crystal & symmetry & functional & bulk modulus [GPa] \\
\hline
rhombohedral VSe & No. 166 & r2SCAN+rVV10 & 88 \\
cubic Mn4CoNi3As4 & No. 215 & r2SCAN & 123 \\
rhombohedral LaYH4 & No. 166 & r2SCAN & 73 \\
trigonal BaMg2P2 & No. 164 & r2SCAN & 55 \\
monoclinic NaFeSe2 & No. 15 & r2SCAN+rVV10 & 33 \\
hexagonal LaPd5 & No. 191 & r2SCAN & 140 \\
MnRu4 & R-3m & r2SCAN & 260 \\
orthorhombic Sr6Ni3O11 & No. 71 & r2SCAN & 120 \\
monoclinic TiTe3 & No. 11 & r2SCAN+rVV10 & 36 \\
cubic NaMgSb & No. 216 & r2SCAN & 35 \\
hexagonal Zr2Nb5WFe11 & No. 187 & r2SCAN & 156 \\
tetragonal Mg5Mo2O8 & No. 139 & r2SCAN+U & 173 \\
orthorhombic MoBr2F2 & No. 64 & r2SCAN+U+rVV10 & 21 \\
MoMnAl2Ge2 & C2 & r2SCAN & 128 \\
trigonal BiGeTe3 & No. 162 & r2SCAN+rVV10 & 24 \\
MnCoPt & Cm & r2SCAN & 127 \\
Bi2SnSe4 & R-3m & r2SCAN+rVV10 & 37 \\
Sr4CoPd3As4 & P63/mmc & PBEsol & 72 \\
monoclinic (H3O)Fe2O(AsF6)4F & No. 6 & r2SCAN+U+rVV10 & 22 \\
tetragonal Ni9Ge & No. 83 & PBEsol & 225 \\
tetragonal MnAu & No. 123 & r2SCAN & 122 \\
triclinic YSiB2O5N & No. 2 & r2SCAN & 218 \\
orthorhombic Y3HfN4 & No. 65 & r2SCAN & 196 \\
Sc3NbFe6Al2 & Cm & PBEsol & 150 \\
cubic Lu3GaC & No. 221 & PBEsol & 94 \\
B20 RhSi & No. 198 & r2SCAN & 246 \\
MgAl10O16 & R3m & r2SCAN & 208 \\
tetragonal Co4Pd6Pt4Be & No. 139 & r2SCAN & 199 \\
tetragonal Zr2TiMo5N3 & No. 123 & r2SCAN & 267 \\
SrCdHf2O6 & P42/nmc & r2SCAN & 184 \\
monoclinic Cd4Zn7CoMo12O48 & No. 5 & r2SCAN+U & 14 \\
rhombohedral Ti15Mn8Co8Ga & No. 160 & r2SCAN & 173 \\